Within BEEF-vdW on rev-vdW-DF2 geometries, an ordered monolayer of the amine C12H27N (R-NH2 → RNH2*, R = dodecyl) on pristine Al(111) (4.15 molecules per nm², 2 per cell) (remark: not checked against measurements) is found to have a work function of the surface without the monolayer of 4.27 eV.